DFT results

With r2SCAN, we obtain for Bi7O9Rb3Se3 in P63 a net spin moment of 0.0 Bohr magnetons per atom.
With r2SCAN, we obtain for ordered Ga0.2Al0.8N in Cmc21 a net spin moment of 0.0 Bohr magnetons per atom.
With r2SCAN, we obtain for OsPTe in P21/c a net spin moment of 0.0 Bohr magnetons per atom.
With r2SCAN, we obtain for Bi2Na3O6 in P2 a net spin moment of 0.0 Bohr magnetons per atom.
Calculations on As2InW13 in P4/mmm with r2SCAN yield a net spin moment of 0.0 Bohr magnetons per atom.
Calculations on Ge2PtRh in Pmn21 with revTPSS yield a net spin moment of 0.0 Bohr magnetons per atom.
With r²SCAN+U, we obtain for Cu16Gd7HfO32 in P1 (remark: the magnetic order is undecided) a net spin moment of 1.0 Bohr magnetons per atom.
With r²SCAN+rVV10, we obtain for Ba3Ge4Te in Pnma a net spin moment of 0.0 Bohr magnetons per atom.